When rhombohedral K3Ac3US8 in R-3m, no. 166 is calculated with r2SCAN+rVV10, the number of 5f electrons per uranium atom in filled states is 2.9, the centroid of the occupied U 5f PDOS (E_VBM = 0) is -0.71 eV, the number of 3p electrons per sulfur atom in filled states is 4.7 and the centroid of the occupied S 3p PDOS (E_VBM = 0) is -2.45 eV.

When NbO2F in Imma is calculated with r²SCAN, the number of 4d electrons per niobium atom in filled states is 2.4, the centroid of the occupied Nb 4d PDOS (E_VBM = 0) is -3.65 eV, the number of 2p electrons per oxygen atom in filled states is 4.8, the centroid of the occupied O 2p PDOS (E_VBM = 0) is -2.00 eV, the number of 2p electrons per fluorine atom in filled states is 5.5 and the centroid of the occupied F 2p PDOS (E_VBM = 0) is -4.22 eV.

When tetragonal CuAmOS in P4/nmm, no. 129 is calculated with r²SCAN, the number of 2p electrons per oxygen atom in filled states is 4.7, the oxygen 2p band centre (filled states only, Fermi level at zero) is -4.09 eV, the number of 3p electrons per sulfur atom in filled states is 4.8 and the sulfur 3p band centre (filled states only, Fermi level at zero) is -4.17 eV.

When ThTl in Pbcm is calculated with r²SCAN, the number of 6p electrons per thallium atom in filled states is 2.0 and the thallium 6p band centre (filled states only, Fermi level at zero) is -1.68 eV.

When tetragonal BaSiAs2 in I-42d, no. 122 is calculated with r2SCAN+rVV10, the number of 5p electrons per barium atom in filled states is 6.0, the centroid of the occupied Ba 5p PDOS (E_VBM = 0) is -13.91 eV, the number of 3p electrons per silicon atom in filled states is 2.5, the number of 4s electrons per arsenic atom in filled states is 1.7, the centroid of the occupied As 4s PDOS (E_VBM = 0) is -10.78 eV and the number of 4p electrons per arsenic atom in filled states is 4.1.

We ran r²SCAN on tetragonal SrPdAuGa2 in P4/nmm, no. 129 and found that its number of 4d electrons per palladium atom in filled states is 9.3, its palladium 4d band centre (filled states only, Fermi level at zero) is -3.44 eV, its number of 5d electrons per gold atom in filled states is 9.6, its gold 5d band centre (filled states only, Fermi level at zero) is -4.96 eV, its number of 4s electrons per gallium atom in filled states is 1.4 and its gallium 4s band centre (filled states only, Fermi level at zero) is -6.35 eV.

We ran r²SCAN on tetragonal Cu2IrIn in P4/mmm, no. 123 and found that its number of 5p electrons per indium atom in filled states is 2.4 and its indium 5p band centre (filled states only, Fermi level at zero) is -4.39 eV.

When hexagonal Sc4PbC2S in P-6m2, no. 187 is calculated with r²SCAN, the number of 3d electrons per scandium atom in filled states is 1.7, the scandium 3d band centre (filled states only, Fermi level at zero) is -2.74 eV, the number of 6s electrons per lead atom in filled states is 1.7, the lead 6s band centre (filled states only, Fermi level at zero) is -8.57 eV, the number of 6p electrons per lead atom in filled states is 2.8 and the lead 6p band centre (filled states only, Fermi level at zero) is -2.18 eV.

We ran r²SCAN on Ti3Pd4In in Pmma and found that its number of 3d electrons per titanium atom in filled states is 2.8, its titanium 3d band centre (filled states only, Fermi level at zero) is -1.97 eV, its number of 4d electrons per palladium atom in filled states is 9.2, its palladium 4d band centre (filled states only, Fermi level at zero) is -3.84 eV, its number of 5s electrons per indium atom in filled states is 1.2 and its indium 5s band centre (filled states only, Fermi level at zero) is -6.67 eV.

When tetragonal CaZn4Sn3 in P4/mmm, no. 123 is calculated with r²SCAN, the number of 3d electrons per zinc atom in filled states is 10, the zinc 3d band centre (filled states only, Fermi level at zero) is -7.82 eV, the number of 5s electrons per tin atom in filled states is 1.7, the tin 5s band centre (filled states only, Fermi level at zero) is -7.93 eV, the number of 5p electrons per tin atom in filled states is 3.8 and the tin 5p band centre (filled states only, Fermi level at zero) is -3.10 eV.

When Y2RuSn in P4/mmm is calculated with r²SCAN, the number of 4d electrons per yttrium atom in filled states is 2.0, the yttrium 4d band centre (filled states only, Fermi level at zero) is -2.03 eV, the number of 4d electrons per ruthenium atom in filled states is 7.5, the ruthenium 4d band centre (filled states only, Fermi level at zero) is -1.78 eV, the number of 5s electrons per tin atom in filled states is 1.4 and the tin 5s band centre (filled states only, Fermi level at zero) is -7.37 eV.

We ran r2SCAN+U on monoclinic Ba2CaCuCr2F14 in C2/c, no. 15 and found that its number of 5p electrons per barium atom in filled states is 6.0, its centroid of the occupied Ba 5p PDOS (E_VBM = 0) is -10.44 eV, its number of 3d electrons per copper atom in filled states is 9.1, its centroid of the occupied Cu 3d PDOS (E_VBM = 0) is -3.33 eV, its number of 3d electrons per chromium atom in filled states is 3.9 and its centroid of the occupied Cr 3d PDOS (E_VBM = 0) is -2.05 eV.

When orthorhombic La5MnPb3 in Pbcm, no. 57 is calculated with r²SCAN, the number of 6s electrons per lead atom in filled states is 1.5, the lead 6s band centre (filled states only, Fermi level at zero) is -8.34 eV, the number of 6p electrons per lead atom in filled states is 2.9 and the lead 6p band centre (filled states only, Fermi level at zero) is -1.55 eV.

When rhombohedral Ti3Nb3Ge2 in R32, no. 155 is calculated with r²SCAN, the number of 3d electrons per titanium atom in filled states is 2.9, the titanium 3d band centre (filled states only, Fermi level at zero) is -1.54 eV, the number of 4d electrons per niobium atom in filled states is 4.4, the niobium 4d band centre (filled states only, Fermi level at zero) is -1.84 eV, the number of 4s electrons per germanium atom in filled states is 1.3 and the germanium 4s band centre (filled states only, Fermi level at zero) is -9.34 eV.

We ran r2SCAN+rVV10 on tetragonal C8H24FeN2Se10Sn4 in I-4, no. 82 and found that its number of 4p electrons per selenium atom in filled states is 4.6 and its centroid of the occupied Se 4p PDOS (E_VBM = 0) is -2.90 eV.

When rhombohedral Sc4Pd2CuAu in R-3m, no. 166 is calculated with r²SCAN, the number of 5d electrons per gold atom in filled states is 9.6 and the gold 5d band centre (filled states only, Fermi level at zero) is -5.50 eV.

We ran r²SCAN on cubic SrRh3C in Pm-3m, no. 221 and found that its number of 4d electrons per rhodium atom in filled states is 8.3, its rhodium 4d band centre (filled states only, Fermi level at zero) is -2.25 eV, its number of 2p electrons per carbon atom in filled states is 3.2 and its carbon 2p band centre (filled states only, Fermi level at zero) is -5.17 eV.

When orthorhombic Sr6Ag2Zn in Fmmm, no. 69 is calculated with r²SCAN, the number of 4d electrons per silver atom in filled states is 9.9, the silver 4d band centre (filled states only, Fermi level at zero) is -4.81 eV, the number of 3d electrons per zinc atom in filled states is 10 and the zinc 3d band centre (filled states only, Fermi level at zero) is -7.11 eV.

We ran r²SCAN on triclinic Gd3Os2O10 in P-1, no. 2 and found that its number of 5d electrons per gadolinium atom in filled states is 1.1, its gadolinium 5d band centre (filled states only, Fermi level at zero) is -4.23 eV, its number of 4f electrons per gadolinium atom in filled states is 7.1, its gadolinium 4f band centre (filled states only, Fermi level at zero) is -3.89 eV, its number of 5d electrons per osmium atom in filled states is 5.2 and its osmium 5d band centre (filled states only, Fermi level at zero) is -5.58 eV.

When orthorhombic Rb2BeSiTe4 in Fddd, no. 70 is calculated with r2SCAN+rVV10, the number of 4p electrons per rubidium atom in filled states is 6.0, the centroid of the occupied Rb 4p PDOS (E_VBM = 0) is -11.52 eV, the number of 3p electrons per silicon atom in filled states is 2.4, the number of 5s electrons per tellurium atom in filled states is 1.7, the centroid of the occupied Te 5s PDOS (E_VBM = 0) is -10.46 eV and the number of 5p electrons per tellurium atom in filled states is 4.5.

When Sc2Ni4GaSi3 in P-4m2 is calculated with r²SCAN, the number of 4p electrons per gallium atom in filled states is 2.5, the gallium 4p band centre (filled states only, Fermi level at zero) is -4.08 eV, the number of 3p electrons per silicon atom in filled states is 3.1 and the silicon 3p band centre (filled states only, Fermi level at zero) is -3.76 eV.

When triclinic C15H18N2O4S in P-1, no. 2 is calculated with r2SCAN+rVV10, the number of 2p electrons per carbon atom in filled states is 2.8, the centroid of the occupied C 2p PDOS (E_VBM = 0) is -4.82 eV, the number of 1s electrons per hydrogen atom in filled states is 0.7, the centroid of the occupied H 1s PDOS (E_VBM = 0) is -5.50 eV, the number of 2p electrons per oxygen atom in filled states is 4.7 and the centroid of the occupied O 2p PDOS (E_VBM = 0) is -3.31 eV.

When Ba11Sb10 in Immm is calculated with r2SCAN+rVV10, the number of 5p electrons per barium atom in filled states is 6.0, the barium 5p band centre (filled states only, Fermi level at zero) is -14.02 eV, the number of 5s electrons per antimony atom in filled states is 1.8, the antimony 5s band centre (filled states only, Fermi level at zero) is -8.67 eV, the number of 5p electrons per antimony atom in filled states is 4.5 and the antimony 5p band centre (filled states only, Fermi level at zero) is -1.87 eV.

When tetragonal ZrTaVO6 in P42nm, no. 102 is calculated with r2SCAN+U, the number of 2p electrons per oxygen atom in filled states is 4.9 and the centroid of the occupied O 2p PDOS (E_VBM = 0) is -3.91 eV.

When TiNiRhGa in I-4m2 is calculated with r²SCAN, the number of 3d electrons per titanium atom in filled states is 2.8, the titanium 3d band centre (filled states only, Fermi level at zero) is -2.65 eV, the number of 3d electrons per nickel atom in filled states is 8.8, the nickel 3d band centre (filled states only, Fermi level at zero) is -2.38 eV, the number of 4d electrons per rhodium atom in filled states is 8.3 and the rhodium 4d band centre (filled states only, Fermi level at zero) is -3.36 eV.

When rhombohedral Mg3Cu2Al7 in R-3m, no. 166 is calculated with r²SCAN, the number of 3d electrons per copper atom in filled states is 9.7, the copper 3d band centre (filled states only, Fermi level at zero) is -4.10 eV, the number of 3p electrons per aluminum atom in filled states is 2.6 and the aluminum 3p band centre (filled states only, Fermi level at zero) is -3.87 eV.

We ran r²SCAN on D019 MoRh3 in P63/mmc, no. 194 and found that its number of 4d electrons per molybdenum atom in filled states is 5.1, its molybdenum 4d band centre (filled states only, Fermi level at zero) is -3.35 eV, its number of 4d electrons per rhodium atom in filled states is 8.1 and its rhodium 4d band centre (filled states only, Fermi level at zero) is -3.39 eV.

When Ba2MgSb2 in Cmc21 is calculated with r2SCAN+rVV10, the number of 5p electrons per barium atom in filled states is 6.0, the centroid of the occupied Ba 5p PDOS (E_VBM = 0) is -13.39 eV, the number of 5s electrons per antimony atom in filled states is 1.8, the centroid of the occupied Sb 5s PDOS (E_VBM = 0) is -8.15 eV, the number of 5p electrons per antimony atom in filled states is 4.9 and the centroid of the occupied Sb 5p PDOS (E_VBM = 0) is -1.26 eV.

When hexagonal Sc3Pd2Ga3 in P-62m, no. 189 is calculated with r²SCAN, the number of 3d electrons per scandium atom in filled states is 1.8, the scandium 3d band centre (filled states only, Fermi level at zero) is -2.23 eV, the number of 4d electrons per palladium atom in filled states is 9.2, the palladium 4d band centre (filled states only, Fermi level at zero) is -3.92 eV, the number of 4s electrons per gallium atom in filled states is 1.2 and the gallium 4s band centre (filled states only, Fermi level at zero) is -6.30 eV.

We ran r²SCAN on tetragonal Fe5Co2 in I4/mmm, no. 139 and found that its number of 3d electrons per iron atom in filled states is 6.8, its iron 3d band centre (filled states only, Fermi level at zero) is -2.55 eV, its number of 3d electrons per cobalt atom in filled states is 7.7 and its cobalt 3d band centre (filled states only, Fermi level at zero) is -3.01 eV.

When rhombohedral HfTa2Nb2 in R-3m, no. 166 is calculated with r²SCAN, the number of 5d electrons per hafnium atom in filled states is 3.0, the hafnium 5d band centre (filled states only, Fermi level at zero) is -1.67 eV, the number of 5d electrons per tantalum atom in filled states is 3.9, the tantalum 5d band centre (filled states only, Fermi level at zero) is -1.62 eV, the number of 4d electrons per niobium atom in filled states is 4.4 and the niobium 4d band centre (filled states only, Fermi level at zero) is -1.58 eV.

When tetragonal BaLa2ZnO5 in I4/mcm, no. 140 is calculated with r²SCAN, the number of 5p electrons per barium atom in filled states is 5.9, the centroid of the occupied Ba 5p PDOS (E_VBM = 0) is -11.12 eV, the number of 5d electrons per lanthanum atom in filled states is 1.2, the centroid of the occupied La 5d PDOS (E_VBM = 0) is -2.24 eV, the number of 4f electrons per lanthanum atom in filled states is 0.2 and the centroid of the occupied La 4f PDOS (E_VBM = 0) is -1.37 eV.